First-principles data

monoclinic Na2NiCl2F2 [C2/m] | r2SCAN+U | nearest neighbours (Ni–F): 1.95 Å | nearest neighbours (Na–F): 2.23 Å | nearest neighbours (Ni–Cl): 2.46 Å
YMg3Ga2 [Immm] | r²SCAN | nearest neighbours (Ga–Ga): 2.47 Å | nearest neighbours (Mg–Ga): 2.71 Å | nearest neighbours (Y–Ga): 3.10 Å
hexagonal YMg3Cu3 [P63/m] | r²SCAN | nearest neighbours (Cu–Cu): 2.60 Å | nearest neighbours (Mg–Cu): 2.64 Å | nearest neighbours (Y–Cu): 2.82 Å
hexagonal YZnSi [P63/mmc] | r²SCAN | nearest neighbours (Zn–Si): 2.36 Å | nearest neighbours (Y–Zn): 3.11 Å
C30H30O4 [P-1] | r2SCAN+rVV10 | nearest neighbours (H–O): 1.00 Å | nearest neighbours (C–H): 1.08 Å | nearest neighbours (C–O): 1.25 Å | nearest neighbours (C–C): 1.35 Å
monoclinic YAuZn11 [C2/m] | r²SCAN | nearest neighbours (Zn–Zn): 2.54 Å | nearest neighbours (Au–Zn): 2.58 Å | nearest neighbours (Y–Zn): 3.14 Å
tetragonal LaYPt [P4/nmm] | r²SCAN | nearest neighbours (La–Pt): 2.78 Å | nearest neighbours (Y–Pt): 2.88 Å
orthorhombic V2MoSi [Ama2] | r²SCAN | nearest neighbours (V–Mo): 2.36 Å | nearest neighbours (V–V): 2.36 Å | nearest neighbours (V–Si): 2.63 Å
hexagonal LaHfPd4Al2 [P-6m2] | r²SCAN | nearest neighbours (Pd–Al): 2.59 Å | nearest neighbours (Hf–Pd): 2.78 Å | nearest neighbours (La–Pd): 3.09 Å
monoclinic Cs3Sm2TmSe6 [C2/m] | r2SCAN+rVV10 | nearest neighbours (Tm–Se): 2.85 Å | nearest neighbours (Sm–Se): 2.93 Å | nearest neighbours (Cs–Se): 3.55 Å
orthorhombic La2Cu5Ge3 [Ibam] | r²SCAN | nearest neighbours (Cu–Ge): 2.42 Å | nearest neighbours (La–Ge): 3.18 Å
BaMg8Zn4 [I4/mmm] | r²SCAN | nearest neighbours (Zn–Zn): 2.77 Å | nearest neighbours (Mg–Zn): 2.87 Å | nearest neighbours (Mg–Mg): 2.96 Å | nearest neighbours (Ba–Mg): 3.52 Å
rhombohedral MgMnGa2O6 [R3] | r2SCAN+U | nearest neighbours (Mn–O): 1.91 Å | nearest neighbours (Ga–O): 1.92 Å | nearest neighbours (Mg–O): 2.00 Å
SrPdPtIn5 [Imm2] | r²SCAN | nearest neighbours (Pd–In): 2.62 Å | nearest neighbours (Pt–In): 2.64 Å | nearest neighbours (Sr–Pt): 3.46 Å
orthorhombic LaAu3Sn2 [Immm] | r²SCAN | nearest neighbours (Au–Sn): 2.65 Å | nearest neighbours (La–Au): 3.15 Å
triclinic Pd12Te [P-1] | r²SCAN | nearest neighbours (Pd–Te): 2.62 Å | nearest neighbours (Pd–Pd): 2.74 Å